Simulation summary

r2SCAN+rVV10 run on low-k organosilicate glass (SiCOH) with a 1:3 CH3:Si ratio (Si30C10O55H30 supercell), one H2O molecule, at one cell's lowest site, centred 2.68 Å from the nearest atom of the undisturbed glass, closest contact H to O 2.14 Å, at rest (remark: the glass is a bond-switching model) finished: Bader charge of the molecule = -0.01 e, longest bond length in the molecule = 0.970 Å, largest displacement of an atom of the glass = 0.16 Å, strain energy of the glass = 0.02 eV
r2SCAN+rVV10 run on a-SiCN:H with 21 at.% H (modeled as Si46N32C26H28), one NO molecule, at one cell's lowest site, centred 2.15 Å from the nearest atom of the undisturbed glass, closest contact N to H 2.45 Å, at rest (remark: the glass is a bond-switching model; bonds of the glass change; the search can miss sites where the gas takes an electron or reacts; for the intact gas, which may also react with the glass) finished: Bader charge of the molecule = -0.16 e, share of the free molecule's spin that stays on it = 0.99, bond length in the molecule = 1.178 Å, largest displacement of an atom of the glass = 1.47 Å, strain energy of the glass = 0.05 eV